{"formula": "ordered CdS0.5Te0.5", "sg": "P3m1", "case": "+0.5% strain applied along the [11-20] axis", "xc": "PBE+D3", "ΔE vs. the undeformed cell [meV/atom]": 0.072, "stress along the uniaxial loading direction (positive for tension) [GPa]": 0.176}
{"formula": "AlN (aluminum nitride)", "case": "applied [0001]–[1-100] shear of +3.6%", "xc": "r²SCAN+D3(BJ)-ATM", "ΔE vs. the undeformed cell [meV/atom]": 5.165, "shearing stress [GPa]": 4.446}